DFT results

Si-doped monoclinic HfO2 (P21/c) with 12.5% of cation sites substituted (fully relaxed, single Hf28Si4O64 SQS) was studied in HSE06 (remark: not checked against measurements; the monoclinic phase is strongly distorted), where its ε∞ (mean) equals 4.14.
Within PBEsol, ZrO2:Ce (P21/c monoclinic, Ce on 12.5% of cation sites) with the dopants filling neighbouring cation layers in turn, the layers normal to the b axis of the polar phase (relaxed lattice, Zr28Ce4O64 simulation cell) (remark: not checked against measurements) is found to have an ε∞ (mean) of 5.58.
Sc/Ta co-substituted Pca2₁ HfO2 (Sc on 12.5% of cation sites, Ta on 12.5% of cation sites) (fully relaxed, single Hf24Sc4Ta4O64 SQS) was studied in PBEsol (remark: not checked against measurements), where its ε∞ (mean) equals 5.28.
Within PBEsol, P42/nmc-phase Hf0.75Zr0.25O2 whose cation sites are 12.5% La and whose O sites are 3.12% vacant, the vacancies compensating the dopant (fully relaxed, single Hf21Zr7La4O62 SQS) (remark: not checked against measurements; the tetragonal cell is distorted, and is tetragonal only on average; nearer to cubic than to tetragonal) is found to have an ε∞ (mean) of 5.20.
Within r2SCAN+rVV10, tetragonal (P42/nmc) ZrO2 with uncompensated vacancies on 3.12% of the O sites (clamped to the polar phase's (111) plane at 0% biaxial strain, in its own lowest orientation, Zr32O62 cell) (remark: not checked against measurements) is found to have an ε∞ (mean) of 5.57.
P42/nmc-phase HfO2 whose cation sites are 6.25% La and whose O sites are 1.56% vacant, the vacancies compensating the dopant (epitaxial constraint: polar phase (111), biaxial strain +1%, orientation of lowest energy for this phase, 1 SQS, Hf30La2O63) was studied in r2SCAN+rVV10 (remark: not checked against measurements; the tetragonal cell is distorted, and is tetragonal only on average), where its ε∞ (mean) equals 4.70.
Ti-doped tetragonal HfO2 (P42/nmc) with 6.25% of the cation sites substituted (epitaxial constraint: polar phase (111), biaxial strain 0%, orientation of lowest energy for this phase, 1 SQS, Hf30Ti2O64) was studied in PBEsol (remark: not checked against measurements; the tetragonal cell is distorted, and is tetragonal only on average), where its ε∞ (mean) equals 5.22.
Within r2SCAN, tetragonal (P42/nmc) HfO2 with Mg on 3.12% of the cation sites and compensating vacancies on 1.56% of the O sites (clamped to the polar phase's (001) plane at -1% biaxial strain, in its own lowest orientation, one quasi-random Hf31MgO63 cell) (remark: not checked against measurements; the tetragonal cell is distorted, and is tetragonal only on average) is found to have an ε∞ (mean) of 4.64.
tetragonal (P42/nmc) ZrO2 with Ti on 12.5% of the cation sites (stress-free, one quasi-random Zr28Ti4O64 cell) was studied in r2SCAN (remark: not checked against measurements; the tetragonal cell is distorted, and is tetragonal only on average), where its ε∞ (mean) equals 5.18.
P42/nmc-phase Hf0.5Zr0.5O2 whose cation sites are 6.25% Sc and whose O sites are 1.56% vacant, the vacancies compensating the dopant (epitaxial constraint: polar phase (111), biaxial strain 0%, orientation of lowest energy for this phase, 1 SQS, Hf15Zr15Sc2O63) was studied in PBEsol (remark: not checked against measurements), where its ε∞ (mean) equals 5.34.
Within HSE06, the P21/c monoclinic phase of ZrO2 with Pb dopants at 6.25% of cation sites and charge-neutralizing O vacancies at 3.12% of sites (fully relaxed, single Zr30Pb2O62 SQS) (remark: not checked against measurements) is found to have an ε∞ (mean) of 4.63.
P42/nmc-phase Hf0.5Zr0.5O2 with 3.12% Gd and 3.12% Ga cation substitution, compensated by vacancies on 1.56% of the O sites (fully relaxed, single Hf15Zr15GdGaO63 SQS) was studied in r2SCAN+rVV10 (remark: not checked against measurements; the tetragonal cell is distorted, and is tetragonal only on average), where its ε∞ (mean) equals 4.85.